First-principles data

formula & system & functional & remark & length of the shortest iridium–iridium bond [Å] & length of the longest iridium–iridium bond [Å] & iridium–phosphorus bond distance to the adsorbate [Å] \\
\hline
bare Ir(111) & surface Ir atom (bonded to 9 Ir, and to P of the adsorbate; 0.2 Å above the adsorbate-free surface's top heavy atom) beside intact adsorbed PCl3, coverage 0.98 per nm² & r²SCAN+rVV10 & at best metastable, as a reacted form is lower & 2.74 & 2.82 & 2.16 \\